amorphous HfO2 with 6.7 OH per nm², (dimethylamino)trimethylsilane adsorbed, 1.19 nm² cell; transition-state theory on rev-vdW-DF2//r2SCAN+rVV10 (remark: not checked against measurements; one patch of a glass that a learned potential made); Ea(molecular desorption, 250 °C) in the Arrhenius rate law 0.75 eV; log10[k_des,mol (s⁻¹)] at 150 °C 10.4; log10[k_des,mol (s⁻¹)] at 250 °C 12.1